DFT results

## ScIrO4 (P21/c), Co substituting for Ir, 1 in 8
HISS results
net magnetic moment of the simulation cell (spin only): 6 μ_B
largest local magnetic moment (spin contribution): 1.334 μ_B

## tetragonal SrPd2GaSn (P4/nmm, No. 129)
r2SCAN meta-GGA results
density of states within about 0.4 eV of the Fermi energy: 0.528 states/eV per atom

## monoclinic Zr3MoRu2Si3 (Cm, No. 8), Nb(Zr) (site 1 of 2), sublattice concentration 1/9
HSE06 hybrid DFT results
ΔE_sub: 0.80 eV

## orthorhombic PbN2S2 (P212121, No. 19), S(Pb)^{×}, 40-atom simulation cell
DFT-LDA results
calculated maximum gap around the Fermi energy: 0.494 eV
calculated gap between the highest occupied and lowest unoccupied levels: 0.494 eV

## orthorhombic Ba5Ca (Amm2, No. 38), Ba(Ca)^{×}, 36-atom host supercell, Ca-rich regime
r2SCAN meta-GGA results
E_f: -0.07 eV

## trigonal AlB3P2As2 (P3m1, No. 156), V(As)^{×} (4-fold site), 32-atom simulation cell
r2SCAN meta-GGA results
average outward movement of the atoms coordinating the defect site: -0.224 Å
largest displacement magnitude among host-lattice atoms: 0.356 Å

## cubic CaCu4In (F-43m, No. 216), Ti(Ca), sublattice concentration 1/4
r²SCAN+SOC results
density of states within about 0.4 eV of the Fermi energy: 0.377 states/eV per atom

## rhombohedral La3Pt2 (R-3, No. 148), Lu(La) (10-fold site), sublattice concentration 1/18
r2SCAN meta-GGA results
a: 9.073 Å
unit-cell parameter c: 17.44 Å
average bond length at the dopant site (10 nearest neighbors): 3.235 Å
relative change in volume per atom: -1.164 %

## hexagonal Ni2Si3 (P63/mmc, No. 194)
DFT (PBEsol) results
density of states within about 0.4 eV of the Fermi energy: 0.277 states/eV per atom

## tetragonal CeTeCl (P4/nmm, No. 129)
PBEsol+SOC results
density of states within about 0.2 eV of the Fermi energy: 2.824 states/eV per atom

## orthorhombic Fr2Cs2CuBr3 (Cmmm, No. 65)
DFT (PBEsol) results
average electron effective mass: 0.52 m_e

## orthorhombic Mg3CdSn2O8 (Imm2, No. 44), N(O) (next to 1 Cd, 2 Mg and 1 Sn), sublattice concentration 1/16
HSE06 hybrid DFT results
remark: doubtful: it includes the strain energy of another functional's geometry
ΔE_sub: 5.34 eV

## rhombohedral TiVO3 (R-3, No. 148), Sn(Ti), sublattice concentration 1/8
vdW-DF-cx results
calculated maximum gap around the Fermi energy: 0.324 eV
calculated gap between the highest occupied and lowest unoccupied levels: 0.324 eV

## cubic FeSeS (P213, No. 198), (0 0 1)-oriented surface, 13.8 Å thick film
r2SCAN meta-GGA results
electron affinity χ: 4.30 eV

## rhombohedral La4AgZn2Al (R-3m, No. 166), (10-10)-oriented surface, 4.6 Å thick film
DFT (PBEsol) results
work function φ: 2.88 eV

## hexagonal W2Se3Te (P-6m2, No. 187), V(W)^{×} (site 1 of 3), 36-atom supercell, elemental reference states
TM results
remark: doubtful: it includes the strain energy of another functional's geometry
E_f: 5.07 eV

## Mg2La8Ag4ZnCu (P2/m)
SG4 results
remark: doubtful: it includes the strain energy of another functional's geometry
MgLa4Ag2Zn–MgLa4Ag2Cu mixing energy (R-3m endmembers as reference): -2.456 meV atom⁻¹

## CaLa3In12 (P4/mmm), neutral La vacancy (site 1 of 2), 32-atom cell
DFT (PBEsol) results
average outward movement of the atoms coordinating the defect site: -0.101 Å
largest displacement magnitude among host-lattice atoms: 0.156 Å

## TiPd, (100)-oriented slab, thickness ≈ 11 Å, Au substituted for the outermost Pd
optB88-vdW results
calculated band gap Eg: 0.00 eV

## rhombohedral SrUO4
r2SCAN meta-GGA results
ε(0): 19.3

## HfTi2VO8, (001)-oriented slab, slab thickness of about 10 Å, surface indexed in the ordered cell
HSE06 hybrid DFT results
remark: doubtful
calculated band gap Eg: 1.79 eV

## rhombohedral Ti5Pt5Ge3Si2 (R3m, No. 160), Au(Pt) (site 2 of 5), 6.67% Au substitution
BLYP results
remark: doubtful
net magnetic moment of the simulation cell (spin only): 0.988 μ_B
largest local magnetic moment (spin contribution): 0.246 μ_B

## ScPd4Au3 (I4/mmm), (100) surface, 4.1 Å film
HISS results
calculated band gap Eg: 0.00 eV

## tetragonal Ra2TeF2 (I4/mmm, No. 139), Sb(Te), sublattice concentration 1/5
r2SCAN meta-GGA results
remark: doubtful: the cell's symmetry or starting geometry may have kept it from a lower structure
calculated gap between the highest occupied and lowest unoccupied levels: 0.000 eV

## triclinic SrAg2SnS3Se (P1, No. 1), Bi(Sn), sublattice concentration 1/4
r²SCAN+D3(BJ)-ATM results
remark: doubtful: it includes the strain energy of another functional's geometry
ΔE_sub: 1.45 eV

## hexagonal Ba2AgAuSb2 (P-6m2, No. 187), Si(Sb) (next to 3 Ag), sublattice concentration 1/8
optB88-vdW results
density of states within about 0.4 eV of the Fermi energy: 0.262 states/eV per atom

## rhombohedral Pb6SnTe7 (R-3, No. 148)
HSE06 hybrid DFT results
calculated maximum gap around the Fermi energy: 1.026 eV
calculated gap between the highest occupied and lowest unoccupied levels: 1.026 eV

## hexagonal delafossite ScCuO2, Mn(Sc), sublattice concentration 1/8
PBE0 results
net magnetic moment of the simulation cell (spin only): 4 μ_B
largest local magnetic moment (spin contribution): 3.841 μ_B

## tetragonal Li2MgTiO4 (I-4m2, No. 119), (1 0 0)-oriented surface, 10.1 Å thick film
HSE06 hybrid DFT results
valence band maximum below the vacuum level: 6.63 eV

## tetragonal La2Pt2Au (P4/mbm, No. 127), H(i)^{×}, 30-atom supercell, elemental reference states
DFT (PBEsol) results
E_f: -0.34 eV

## trigonal GeI2 (P-3m1, No. 164), atomically thin sheet, 1-layer
TASK results
electron affinity χ: 3.00 eV

## tetragonal FeRh2Al3 (P4/mmm, No. 123), (1 1 0)-oriented surface, 8.3 Å thick film
r2SCAN meta-GGA results
remark: doubtful: it includes the strain energy of another functional's geometry
E_surf: 2.07 J/m2